Computed values

Within r2SCAN with half a core hole, an O atom (neighbours In at 2.11 Å (which has 5 O), In at 2.17 Å (5 O), In at 2.20 Å (5 O)) in amorphous indium gallium zinc oxide with an atomic ratio of In:Ga:Zn = 5:1:6 (defect-free, melt-quenched sample 6, broadened by 1 eV, energy scale aligned to the experimental peak of ZnO) (remark: not checked against measurements; a learned potential made the glass) is found to have a maximum cross-section σ_max of the 1st of 4 O K-edge absorption peaks of 1.07 Mb, an absolute height of the 2nd of 4 peaks in the oxygen K-edge absorption spectrum of 0.92 Mb, an O K-edge XANES peak cross-section (peak 3 of 4) of 0.51 Mb and an O K-edge NEXAFS peak height (absolute cross section, 4th of 4 peaks) of 0.47 Mb. Sn-doped BAs (F-43m, 5.7×10²⁰ cm⁻³, 1.56% of B sites substituted) (regularly spaced neutral dopants, constrained to the pristine r2SCAN cell, no SO coupling) was studied in r2SCAN (remark: the same calculation in HSE06 missed its lab check), where its optical effective mass for the same electron doping modeled by a rigid Fermi-level shift in the undoped host equals 0.330 m0 and its unscreened plasma frequency ħω_p (rigid-band model of the undoped host, same electron density) equals 1.54 eV. Be on Si's site next to P on C's site in 4H-SiC (P63mc) (4H polytype, charge +1, on the Si site with 4 C at 1.89 to 1.90 Å and the C site with 4 Si at 1.89 Å, atom: Si with 3 C at 1.85 to 1.88 Å and 1 P at 2.19 Å, 2.2 Å from the defect) was studied in r2SCAN (remark: the ground state's spin is unsure), where its QTAIM atomic charge of Si in the ground state equals 2.64 e and its change in Si Bader charge relative to the perfect crystal equals -0.09 e. The band of the Si-O stretch of O bonded to C and Si (mixed with the O-C stretch of CH3 bonded to O; motion of the slab's own bonds; 8 modes per cell) on (101) surface of α-cristobalite SiO2 with 4.9 OCH3 groups per nm² (1.6 nm² surface cell) was studied in r2SCAN+rVV10 (remark: less sure, as it couples to atoms that were held), where its relative weight of the specified vibration in the band equals 61 %. Mg on Ga's site next to N on O's site in β-Ga2O3 (C2/m) (charge +3, spin 1/2, on the O site with 3 Ga at a mean 1.91 Å and the Ga site with 6 O at a mean 2.00 Å, about C1 symmetry, nucleus: Ga with 4 O at 1.79 to 2.03 Å, 2.76 Å from the atom with the most spin) was studied in r2SCAN on HSE06 geometries (remark: the isotropic part lacks core polarization; in a test radical the isotropic part was over 25% off the all-electron value), where its gallium-69 contact hyperfine constant equals 52.2 MHz and its Ga-69 dipolar hyperfine constant A_dip (A∥ = A_iso + 2A_dip) equals 5.96 MHz. Within HISS, O-site N near the a-HfO2/a-In3GaZn2O8 interface (0.5 Å deep in the a-In3GaZn2O8 layer measured from interface 1, bonded to 1 Ga, 1 Hf and 1 Zn) (remark: one site in one model; includes a wider rearrangement of the stack; not converged with the cell's size; its depth differs with its charge; the same calculation in HSE06 missed its lab check) is found to have a U_eff (q = +4) of -0.54 eV and a U_eff (q = +3) of 0.05 eV. Within optB86b-vdW on r2SCAN geometries, vacancy-mediated Y diffusion in tetragonal Ti2CN (I4_1/amd) (ordered-alloy cell, substitutional defect at Ti as a complex with a Ti monovacancy) (remark: the same calculation in r2SCAN missed its lab check) is found to have an activation energy of diffusion at a fixed vacancy concentration of 4.26 eV. Within HSE06, a V_O carrying 2 extra H atoms near the SiO2 interface with the polar faces of GaN (SiO2/GaN interface #1 (Ga-polar, (0001)), 0.7 Å on the amorphous SiO2 side) (remark: one site in one model; not checked against measurements) is found to have a reaction energy ΔE of passivation by atom exchange with H2 molecules, for a Fermi level in the middle of the GaN band gap (ΔE < 0 if exothermic) of -1.51 eV. Within optB88-vdW//rev-vdW-DF2, SiH4 adsorbed on Si-terminated NbSi2(10-12) precovered with 3.9 N(CH3)2 per nm² (1.53 nm² cell) (remark: the same calculation in rev-vdW-DF2 missed its lab check on clean surfaces; the layer rearranges into a higher form than its reference, and a lower one may exist; it may split as it lands) is found to have an adsorption energy E_ads (negative = bound) of -0.15 eV. Within r2SCAN+rVV10, the reaction Hf-O + H2S → Hf-SH + H-O of one molecule with one Hf-O bond in HfSiO4 in non-crystalline form (reaction at one typical 2.07 Å bond, where the attacked Hf has 6 O ligands and the departing O binds 1 Si and 2 Hf at 100° and 141° to that bond) (remark: this method missed its lab check on reaction energies; a learned potential made the glass; other bonds change too; the search is unsure in glasses with a metal; the attacked bond doesn't fully break) is found to have a reaction free energy (25 °C, 1 bar of each gas) of 1.48 eV, a reaction free energy (400 °C, 1 bar of each gas) of 2.17 eV and a reaction free energy (900 °C, 1 bar of each gas) of 3.05 eV. Within r2SCAN, Mg at the Σ11 (332)[1-10] symmetric tilt grain boundary in fcc Cu (substituting for Cu 0.7 Å from the boundary plane, one solute atom per 1.20 nm²) (remark: this method missed its lab check) is found to have a segregation energy from substitutional solution in bulk copper (negative when the solute is bound) of -0.17 eV. Within HSE06 ΔSCF on r2SCAN+rVV10 geometries, an O atom (bonded to Mo) of intact adsorbed MoOCl4 on bare Ge(100), with buckled dimers (p(2×2)) (coverage 0.78 per nm²) (remark: its lab check passed, but had no case like this; at best metastable, as a reacted form is lower; less sure, as electrons probably drifted into a level that the hole pulls down) is found to have an EB(O 1s) (adsorbate-free surface E_vac = 0, calibrated to one experimental line) of 536.52 eV. Within r2SCAN, an O atom (bonded to 2 In and 1 Ga at 1.85 to 2.13 Å) in amorphous indium gallium zinc oxide with an atomic ratio of In:Ga:Zn = 10:1:1 (quenched, defect-free, sample ID 6) (remark: such values missed their lab check; a learned potential made the glass) is found to have a C_Q (e²qQ/h) of ¹⁷O of 4.79 MHz and an electric-field-gradient (EFG) asymmetry η of 0.45. Within r2SCAN, Pt diffusion along the Σ5 (310)[001] symmetric tilt grain boundary in fcc Rh (remark: this method missed its lab check) is found to have a segregation energy referenced to the solute's lowest-energy site in bulk Rh (negative values favor segregation) of -0.19 eV. the third transition state in the aqueous cleavage of the Si-O bond of SiF-O at a corner of the prism Si6O9, on the edge between its two triangles, whose other corners bear H (a cluster model of SiO2) by water (helped by H3PO4) (3 further explicit waters, etchant at 1 mol/L, associative path; at this point: Si-O breaks and 2 H transfers) was studied in B3LYP-D4/C-PCM, where its length of the Si–O bond to the leaving group equals 1.963 Å and its imag. freq. (abs. value) equals 686 1/cm. Within r2SCAN, Ni-site Si in amorphous Ni55W45 (mean of the per-site values) (remark: not checked against measurements; a learned potential made the glass; only 2 sites gave a value; sites were chosen for an easy hop of the host's atom) is found to have a binding energy to a neighboring Ni vacancy (positive = attractive) of 0.08 eV and a ΔE‡ for the hop into a neighboring Ni vacancy of 1.21 eV.